At the PBEsol on r²SCAN+rVV10 geometries level, substitutional zirconium at the Hf site in the 180° polarization domain wall lying on (110) in Pca2_1 Hf0.5Zr0.5O2 (with the tetragonal pattern reversed and the polar layers in register, cations ordered in planes that alternate along c, charge 0, defect at (0, 0, 0) of the non-polar parent's cell, one defect per 74 Å² of wall, wall moving with oxygen crossing the cation plane) (remark: not checked against measurements; depends on the cell's width) shows a domain-wall step barrier through the defect, easier direction of 0.217 eV, an Eb (wall step through the defect, harder direction) of 0.217 eV, an overall energy barrier for the domain wall to pass the defect, easier direction of 0.257 eV, an overall energy barrier for the domain wall to pass the defect, harder direction of 0.258 eV and a ΔE‡ for motion of the undefected domain wall, same area of wall of 0.256 eV. According to LDA on r²SCAN+rVV10 geometries, the Ta_Nb defect at the (11-20) 180° domain wall in R3c LiNbO3 (Y domain wall, defect in charge state 0 at fractional (0.5, 0.5, 0.5) of the non-polar rhombohedral parent cell, 82 Å² of wall area per defect) (remark: not checked against measurements) has a domain-wall step barrier through the defect, easier direction of 0.122 eV, an Eb (wall step through the defect, harder direction) of 0.122 eV, an overall energy barrier for the domain wall to pass the defect, easier direction of 0.168 eV, an overall energy barrier for the domain wall to pass the defect, harder direction of 0.169 eV and a ΔE‡ for motion of the undefected domain wall, same area of wall of 0.141 eV. According to r²SCAN+rVV10, substitutional silicon at the Hf site in the 180° polarization domain wall lying on (010) in Pca2_1 HfO2 (with the tetragonal pattern reversed and the polar layers in register, which is locally Pbca, charge 0, defect at (0, 0, 0) of the non-polar parent's cell, one defect per 53 Å² of wall, wall moving with oxygen staying in its cation tetrahedron) (remark: not checked against measurements) has a domain-wall step barrier through the defect, easier direction of 1.440 eV, an Eb (wall step through the defect, harder direction) of 1.869 eV, an overall energy barrier for the domain wall to pass the defect, easier direction of 2.134 eV, an overall energy barrier for the domain wall to pass the defect, harder direction of 2.134 eV and a ΔE‡ for motion of the undefected domain wall, same area of wall of 2.124 eV. According to HSE06 on r²SCAN+rVV10 geometries, Sc in place of Hf at the 180° domain wall on (010) in polar orthorhombic (Pca21) Hf0.5Zr0.5O2 (with the tetragonal pattern kept and the polar layers in register, cations ordered in planes that alternate along c, charge -1, defect at (0, 0, 0) of the non-polar parent's cell, one defect per 53 Å² of wall, wall moving with oxygen staying in its cation tetrahedron) (remark: not checked against measurements; uncorrected for its images' field, which can attract the wall) has a domain-wall step barrier through the defect, easier direction of 0.078 eV, an Eb (wall step through the defect, harder direction) of 0.192 eV, an overall energy barrier for the domain wall to pass the defect, easier direction of 0.294 eV and an overall energy barrier for the domain wall to pass the defect, harder direction of 0.294 eV. According to LDA on r²SCAN+rVV10 geometries, tetragonal PbTiO3 with Ca replacing Pb at the 180° domain wall on (100) (coherently strained on SrTiO3, defect in the 0 charge state at (0, 0, 0) of the non-polar reference cell, areal defect density on the wall 1/65 Å⁻², flat-wall migration) (remark: not checked against measurements; may not be converged with the cell's length) has a domain-wall step barrier through the defect, easier direction of 0.341 eV, an Eb (wall step through the defect, harder direction) of 0.398 eV, an overall energy barrier for the domain wall to pass the defect, easier direction of 0.404 eV, an overall energy barrier for the domain wall to pass the defect, harder direction of 0.406 eV and a ΔE‡ for motion of the undefected domain wall, same area of wall of 0.360 eV. At the HSE06 on r²SCAN+rVV10 geometries level, Gd in place of Hf at the 180° domain wall on (010) in polar orthorhombic (Pca21) HfO2 (with the tetragonal pattern kept and the polar layers in register, charge -1, defect at (0, 0, 0) of the non-polar parent's cell, one defect per 53 Å² of wall, wall moving with oxygen staying in its cation tetrahedron) (remark: not checked against measurements; uncorrected for its images' field, which can attract the wall) shows a domain-wall step barrier through the defect, easier direction of 0.027 eV, an Eb (wall step through the defect, harder direction) of 0.228 eV, an overall energy barrier for the domain wall to pass the defect, easier direction of 0.399 eV and an overall energy barrier for the domain wall to pass the defect, harder direction of 0.447 eV. According to r²SCAN on r²SCAN+rVV10 geometries, substitutional Al on the Zn site at the 180° domain wall lying in the (11-20) plane of wurtzite ZnO (armchair inversion domain boundary, defect charge state +1, one defect per 116 Å² of wall area, wall kept planar as it moves) (remark: not checked against measurements; uncorrected for its images' field, which can attract the wall) has a domain-wall step barrier through the defect, easier direction of 1.115 eV, an Eb (wall step through the defect, harder direction) of 1.115 eV, an overall energy barrier for the domain wall to pass the defect, easier direction of 1.129 eV and an overall energy barrier for the domain wall to pass the defect, harder direction of 1.130 eV. According to r²SCAN+rVV10, substitutional As on the N site at the 180° domain wall lying in the (21-30) plane of wurtzite GaN (IDB*-type boundary kinked every 2½ cells, advancing by displacement of its kinks, defect in the 0 charge state, 87 Å² of wall per defect) (remark: not checked against measurements) has a domain-wall step barrier through the defect, easier direction of 0.899 eV, an Eb (wall step through the defect, harder direction) of 0.908 eV, an overall energy barrier for the domain wall to pass the defect, easier direction of 1.269 eV, an overall energy barrier for the domain wall to pass the defect, harder direction of 1.308 eV and a ΔE‡ for motion of the undefected domain wall, same area of wall of 1.138 eV.